Computed values

When a freestanding (111)-oriented Hf$_{0.5}$Zr$_{0.5}$O$_{2}$ thin film 3 cation layers thick, cut from the ferroelectric orthorhombic Pca2_1 phase (P along c, Hf and Zr ordered on alternate planes, F substituted for 4 O per 45 Å² on each face, 2 F per O removed) is calculated with PBEsol on r2SCAN+rVV10 geometries (remark: not checked against measurements; it may have no barrier to the lower form; only metastable), the difference in vacuum energy level, positively poled face minus negatively poled face is -0.62 eV.
We ran r2SCAN on r2SCAN+rVV10 geometries on a freestanding (011)-oriented ZrO$_{2}$ thin film 8 cation layers thick, cut from the ferroelectric orthorhombic Pca2_1 phase (c is the polar axis, O adatoms bound as peroxide, 3 per 38 Å² on each surface) (remark: not checked against measurements) and found that its difference in vacuum energy level, positively poled face minus negatively poled face is -1.04 eV.